compound, symmetry, system, theory, remark, result
α-cristobalite SiO₂(101) with a single-silanol density of 4.9 nm⁻², -, "band of the wag of NH2 bonded to Mo (mixed with the Mo-N stretch of NH2 bonded to Mo; one mode per cell) at the reacting site after the step O-MoCl4* + NH3 → O-MoCl3(NH2)* + HCl (earlier: MoCl5 binds at O-H and loses Cl as HCl), 1.6 nm² cell", r²SCAN+rVV10, "such values missed their lab check in r2SCAN+rVV10; the product may have lower forms; less sure, as it couples to atoms that were held", harmonic wavenumber 717 cm-1
gaseous InBr2I, -, name: dibromoiodoindium, ωB97X-D3(BJ), -, harmonic wavenumber (mode 1 of 6 in ascending order) 55 cm-1; harmonic wavenumber (mode 2 of 6 in ascending order) 61 cm-1; harmonic wavenumber (mode 3 of 6 in ascending order) 78 cm-1; harmonic wavenumber (mode 4 of 6 in ascending order) 200 cm-1; harmonic wavenumber (mode 5 of 6 in ascending order) 284 cm-1; harmonic wavenumber (mode 6 of 6 in ascending order) 299 cm-1
amorphous Zr2Al2O7, -, "reaction Zr-O + H2O → Zr-OH + H-O of one molecule with one Zr-O bond, at one 2.06 Å bond picked as typical, with the attacked Zr bonded to 8 O, and the leaving O to 3 Zr at angles of 111° and 121° to the bond", r²SCAN+rVV10, a learned potential made the glass; other bonds change too; the attacked bond doesn't fully break, zero-point correction to the reaction energy (from the free gas and the empty glass) 0.14 eV
aqueous half-reaction [RuO2F3(H2O)]⁻ + 2 H⁺ + 2 e⁻ ⇌ [RuF3(OH)2(H2O)]⁻, -, -, PBE0-D3(BJ)/SMD//B3LYP-D4 with 12 explicit outer waters, the method's mean absolute error on like measurements is 0.19 V, standard reduction potential vs SHE 1.37 V
amorphous InGaZnO4 of low density (4.75 g/cm³), -, "In atom (bonded to 6 O; 3.85 Å from the defect) at interstitial H (charge -1; as H on metal; nearest metals In at 1.7 Å, Zn at 3.2 Å, Ga at 3.4 Å, Ga at 3.7 Å and Zn at 3.8 Å)", r²SCAN, "not checked against measurements; a learned potential made the glass; usually not the lowest form at this charge; without the cell's charged background, about 0.2 eV higher per unit of positive charge; with the core hole its sign may differ", initial-state In 1s binding-energy shift (relative to its element's mean in the defect-free film) -0.12 eV; initial-state In 1s binding-energy shift (relative to the same atom without the defect) 0.01 eV
surface reaction Ti(C₂H₄)Br₃(a) → TiBr₃(a) + C₂H₄(a) over Al-terminated TiAl(110) (γ phase), -, -, harmonic transition-state theory on RPBE//rev-vdW-DF2, may include the slab's own magnetism, "log10 of the backward rate constant in s⁻¹ (300 °C, per site at unit coverages) 12.7"
"In-Ga-Zn oxide (amorphous, 1:1:4 metal atomic ratio)", -, "O atom (bonded to 4 Zn; 3.64 Å from the defect) at an O vacancy holding one H (charge +1; as H on metal; the missing O was bonded to 4 Zn; nearest metals Zn at 2.1 Å, Zn at 2.3 Å, Zn at 2.4 Å, Zn at 2.6 Å and Zn at 3.3 Å)", r²SCAN, "not checked against measurements; a learned potential made the glass; includes a lasting rearrangement of the glass; without the cell's charged background, about 0.2 eV higher per unit of positive charge; with the core hole its sign may differ", initial-state O 1s binding-energy shift (relative to its element's mean in the defect-free film) -0.11 eV; initial-state O 1s binding-energy shift (relative to the same atom without the defect) -0.15 eV
MoI adsorbed on Si-terminated tetragonal MoSi2(112), -, -, rev-vdW-DF2, -, shortest bond from adsorbate Mo to surface Si 2.49 Å; shortest bond from adsorbate Mo to surface Mo 3.23 Å; Mo-I bond length within the adsorbate 2.62 Å
Zn substitution for Al at the (112)[11̄0] symmetric tilt GB in CuAl₂ (θ phase), -, one solute atom per 0.83 nm², PBEsol, not checked against measurements; the fracture surfaces are metastable, Rice-Wang change in the work of separation per solute atom (negative if embrittling) (solute at its most stable site on either fracture surface) -0.13 eV
electron ionization of gaseous TeF with loss of a neutral fluorine atom to leave Te⁺ + 2e⁻, -, -, ωB97M-V//ωB97X-D3(BJ), not checked against measurements, thermochemical threshold energy at 0 K 12.49 eV
wurtzite GaN, P63mc, "Sb on N's site, charge +1, spin 1/2, about C1 symmetry, nucleus: Ga with 3 N at 1.91 to 1.94 Å and 1 Sb at 2.42 Å, 2.42 Å from the atom with the most spin", HSE06, -, quadrupole coupling eQVzz/h of ⁶⁹Ga 24.8 MHz; field-gradient asymmetry η 0.47; net spin on the atom (in its Voronoi cell) 0.030 electrons; net s spin on the atom (in its PAW sphere) -0.001 electrons; net p spin on the atom (in its PAW sphere) 0.012 electrons; net d spin on the atom (in its PAW sphere) 0.008 electrons
the aqueous cleavage of the Ti-O bond of Ti(OH)3-OTi(OH)3 (a cluster model of TiO2) by NH3, -, "3 further explicit waters, etchant at 1 mol/L, an alternative to the lowest path found, a path on which the metal first binds the new group", ωB97M-V/SMD//B3LYP-D4, "this method missed its lab check; the metal has fewer neighbors than in many solids, so may react far more easily than its film; the metal may hold too few waters; ωB97M-V's barriers on metals are below measured ones; forms with a further bridge, which can be much lower, were left out", Gibbs energy barrier at 25 °C (largest rise from the reactants or any minimum reached first) 55.4 kJ/mol
Ru(0001) with O adatoms occupying one in four hcp hollows in a (2×2) array, -, "reaction Ti(NMe2)4 → Ti(NMe2)3* + NMe2* (dissociative adsorption), 1.01 nm² cell", rev-vdW-DF2//r²SCAN+rVV10, r2SCAN+rVV10 missed its lab check on barriers; a higher saddle may lie on the way; crowded by its periodic images; other bonds change too; the saddle covers only a later part of the step, activation barrier (from the start of the path) 0.07 eV; transition-state energy (relative to the separated reactants) -1.94 eV; reverse barrier 0.17 eV; overall barrier (largest rise from any state to a later one) 0.07 eV
reaction TeO₂Br₂(g) → TeO₂Br(g) + Br(g), -, -, B2GP-PLYP-D3(BJ)//ωB97X-D3(BJ), not checked against measurements, bond dissociation energy at 0 K 1.75 eV
HCl adsorbed on Si-terminated MnP-type RhSi(011) (axes b < a < c), -, -, detailed balance with unit sticking on r²SCAN+rVV10//rev-vdW-DF2, the same calculation in rev-vdW-DF2 missed its lab check on binding energies, log10 of the desorption rate constant in s⁻¹ (200 °C) 10.4; log10 of the desorption rate constant in s⁻¹ (300 °C) 11.0; log10 of the desorption rate constant in s⁻¹ (400 °C) 11.4
a-SiO₂/a-InGaZnO₄ interface with a nearby oxygen vacancy, -, "5.6 Å into the amorphous SiO2 from interface 1, at a site bonded to 2 Si", HSE06, one site in one model; not converged with the cell's size; this method missed its lab check, effective correlation energy U (charge +1) 0.18 eV
hexagonal Zn₅Ca, P6/mmm, -, RPBE + Boltzmann transport, the same calculation in r2SCAN missed its lab check, phonon-limited resistivity at 373 K (along a) 23.3 μΩ cm; phonon-limited resistivity at 373 K (along c) 15.0 μΩ cm; phonon-limited resistivity at 373 K (averaged over directions) 19.7 μΩ cm
polar Pca2₁ phase of ZrO₂ with 6.25 cat.% Lu and 6.25 cat.% Nb, -, "stress-free, one quasi-random Zr28Lu2Nb2O64 cell, uniform polarization reversal with oxygen crossing the cation planes, through Pbcm", HSE06 on r²SCAN+rVV10 geometries, -, calculated band gap (at the transition state) 4.8 eV
gaseous SeEt2, -, name: diethylselenium, ωB97M-V//ωB97X-D3(BJ), -, Se 4p share of the orbital emptied by vertical ionization 92 %; H 1s share of the orbital emptied by vertical ionization 4 %; root-mean-square radius of the orbital emptied by vertical ionization 1.6 Å
4H-silicon carbide, -, "complex of the silicon vacancy and the silicon vacancy, on the quasi-cubic site of Si and the quasi-cubic site of Si, net spin 2 μB at charge 0 and 3 μB at charge -1", DD-r²SCAN, the same atoms are lower as another defect; the spin is unsure; may be a broken-symmetry spin state, mass-weighted displacement ΔQ between the charge states (0/-1) 0.92 amu^½ Å; largest displacement of an atom between the charge states (0/-1) 0.09 Å
reaction Ni(CH2CHCH2)(Cp)* → Ni(cyclo[CCHCHCHCH])(CH2CHCH2)* + H* on Ni-terminated δ-Ni2Si(100) (axes b < a < c), -, -, optB88-vdW//rev-vdW-DF2, this method puts whole depositions too far uphill, reaction energy (each species adsorbed separately) 0.22 eV
"In-Ga-Zn oxide (amorphous, 3:2:1 metal atomic ratio)", -, "O atom (neighbours Ga at 1.81 Å (which has 4 O), Zn at 1.98 Å (5 O), In at 2.09 Å (5 O); 2.96 Å from the defect) at an O vacancy (charge +2; the missing O was bonded to 3 In and 1 Ga; nearest metals Ga at 2.1 Å, In at 2.3 Å, In at 2.4 Å, In at 2.8 Å and Zn at 2.9 Å)", r²SCAN ΔSCF, "not checked against measurements; a learned potential made the glass; includes a lasting rearrangement of the glass; without the cell's charged background, about 0.2 eV higher per unit of positive charge", core-level O 1s binding-energy shift (relative to its element's mean in the defect-free film) -0.46 eV
gas-phase dissociation InH2(OMe)⁻ → InH(OMe)⁻ + H, -, -, ωB97M-V//ωB97X-D3(BJ), not checked against measurements, dissociation energy at 0 K 1.81 eV
hydroxylated m-ZrO₂(1̄11) surface (4.5 bridging OH/nm²), -, "reaction O-H* + Zr(NMe2)4 → O-Zr(NMe2)3* + HNMe2 (Zr(NMe2)4 = tetrakis(dimethylamido)zirconium) at a full inhibitor layer of acetic acid (bound by AcOH + OH* → C2H3O2* + H2O; 4.5 per nm²), less one molecule per cell,, 1.33 nm² cell, gas at 10 Pa", transition-state theory on rev-vdW-DF2//r²SCAN+rVV10, not checked against measurements; an unconfirmed saddle; with estimated vibrations, Arrhenius activation energy of the reaction from the adsorbed state (250 °C) 0.01 eV; log10 of the rate constant of the reaction from the adsorbed state in s⁻¹ (250 °C) 13.0; log10 of the reaction probability per collision (250 °C) -2.1
reaction MoH2(EtCp)2* → MoH2(EtCp)* + (EtCp)* on Mo(110), -, -, optB88-vdW//rev-vdW-DF2, the same calculation in rev-vdW-DF2 missed its lab check; it probably has a faster way to split, activation barrier from the adsorbed reactant 0.28 eV; energy of the transition state relative to the gas-phase reactant -4.31 eV
amorphous Ga-Zn oxide (Ga:Zn = 1:1), -, "Ga atom (bonded to 4 O at 1.81 to 1.91 Å), defect-free, quenched sample 1", LAK on r²SCAN geometries, such values missed their lab check; a learned potential made the glass, quadrupole coupling C_Q of ⁷¹Ga 20.3 MHz
Ga-on-Hf substitutional defect near the amorphous HfO₂/amorphous InGaZn₄O₇ heterointerface, -, "3.8 Å into the amorphous HfO2 from interface 1, at a site bonded to 7 O", HSE06, one site in one model; includes a wider rearrangement of the stack; its depth differs with its charge; this method missed its lab check; includes rebonding, mass-weighted displacement ΔQ between the charge states (+1/-1) 11.4 amu^½ Å
clean (110) surface of RuAl, -, "surface Ru atom (bonded to 6 Al and 4 Ru, and to O and N of the adsorbate; 0.1 Å above the adsorbate-free surface's top heavy atom) beside intact adsorbed Co(CO)3(NO), coverage 1.00 per nm²", RPBE ΔSCF on r²SCAN+rVV10 geometries, "its lab check passed, but had no case like this; its calibration, in a metal, may not carry over; at best metastable, as a reacted form is lower", "core-level Ru 3d5/2 binding energy (from the Fermi level, calibrated to one measured line) 279.14 eV"
wet-etch step in which H₃PO₄ in water breaks the Sc-O bond of the Sc₂O₃ cluster model Sc(OH)₂(H₂O)-OSc(OH)₂(H₂O), -, "3 further explicit waters, etchant at 1 mol/L, a path on which the metal first binds the new group", PBE0-D3(BJ)/SMD//B3LYP-D4, "this method missed its lab check; the change with temperature is unreliable; the metal has fewer neighbors than in many solids, so may react far more easily than its film; the metal may hold too few waters; ωB97M-V's barriers on metals are below measured ones; forms with a further bridge, which can be much lower, were left out", "log10 of the Eyring rate per bond in s⁻¹ (80 °C, 1 mol/L of etchant) 5.6; log10 of the Eyring rate per bond in s⁻¹ (160 °C, 1 mol/L of etchant) 6.8"
conversion of adsorbed OCHC(O)O and adsorbed oxygen into adsorbed OC(O)CO and adsorbed OH on Cu(111), -, -, harmonic transition-state theory on rev-vdW-DF2, this method missed its lab check on barriers, "log10 of the forward rate constant in s⁻¹ (200 °C, per site at unit coverages) 6.8; log10 of the forward rate constant in s⁻¹ (300 °C, per site at unit coverages) 7.8; log10 of the forward rate constant in s⁻¹ (400 °C, per site at unit coverages) 8.6; log10 of the backward rate constant in s⁻¹ (300 °C, per site at unit coverages) 8.2"
"HfO₂ (polar orthorhombic, No. 29) doped with Al on 12.5% of cation sites and F on 6.25% of anion sites", -, "stress-free, one quasi-random Hf28Al4O60F4 cell, uniform polarization reversal through the tetragonal structure", r²SCAN+rVV10, not checked against measurements; a more distorted form of the stress-free polar phase is lower; the tetragonal structure is distorted, "switching barrier 46.9 meV per formula unit; energy of the reversed state relative to the start, with the dopants left in place 31.4 meV per formula unit; spontaneous polarization (half the charge switched along c) 40.1 μC/cm²"
CCN(ads) → C2(ads) + N(ads) on Al-terminated Al₃Ta(110), -, -, harmonic transition-state theory on r²SCAN+rVV10//rev-vdW-DF2, the same calculation in rev-vdW-DF2 missed its lab check on barriers, "log10 of the forward rate constant in s⁻¹ (200 °C) -2.1; log10 of the forward rate constant in s⁻¹ (300 °C) 0.5; log10 of the forward rate constant in s⁻¹ (400 °C) 2.3; log10 of the backward rate constant in s⁻¹ (300 °C, per site at unit coverages) 4.0"